{"formula": "transition state of the gas-phase ligand exchange VOCl3 + Al(N(CH3)2)3 → VO(N(CH3)2)Cl2 + Al(N(CH3)2)2Cl", "case": "step 1 of 2 along the singlet reaction coordinate", "xc": "ωB97X-D3(BJ)", "separation of the aluminum and chlorine atoms between which the reaction forms a bond [angstrom]": 3.06, "Mayer bond order for the aluminum–chlorine bond established in the course of the reaction": 0.09}